r2SCAN meta-GGA gives the Mg₂Pt₄Si₃ (041) surface (space group Cmce, orthorhombic) a surface energy of 1.2 J/m2.

r2SCAN meta-GGA predicts that layered LiO₂Rh has a shear modulus of 57 GPa and a Young's modulus of 151 GPa.